First-principles data

- ZrSiGe2O8 in #71, P = 5 GPa: HSE06 (remark: without LO-TO splitting) highest-frequency Γ mode without LO–TO splitting 926 1/cm